Computed values

With r2SCAN meta-GGA, we obtain for a (11-20) film of LaRhGe (about 8 Å thick (on the ordered crystal's own axes), with Si for the outermost Ge) a density of states within about 0.2 eV of the Fermi level of 0.566 states/eV per atom. Calculations on the (110) surface of Zn₃AuCa in #63 (5.1 Å film) with HSE06 hybrid DFT (remark: doubtful) yield a density of states within about 0.2 eV of the Fermi level of 0.397 states/eV per atom.